First-principles data

At the HSE06 on r²SCAN geometries level, a Ga atom (bonded to 4 O; 2.73 Å from the defect) at an O vacancy (charge +2; the missing O was bonded to 1 In, 1 Ga and 1 Zn; nearest metals Zn at 2.4 Å, In at 2.5 Å, Ga at 2.7 Å, Zn at 3.0 Å and In at 3.2 Å) in amorphous InGaZnO4 of low density (5.53 g/cm³) (remark: such values missed their lab check; a learned potential made the glass) shows a gallium-71 quadrupolar coupling C_Q of 20.6 MHz.

At the r²SCAN on r²SCAN+rVV10 geometries level, intact adsorbed H2O on amorphous SiO2 with 4.1 OH per nm² (coverage 0.69 per nm²) (remark: one small patch, and a learned potential made the glass; the surface is metastable, as it has a lower form) shows an adsorption-induced vacuum level shift ΔE_vac (relative to the surface without adsorbate) of 0.26 eV.